Calculated properties

## MoPdSe4 [P2_1/c, #14]
r²SCAN results
remark: doubtful: the cell and its end members may not have kept one structure
formation energy referenced to the Pa-3 phases of PdSe2 and MoSe2: -1.131 meV atom⁻¹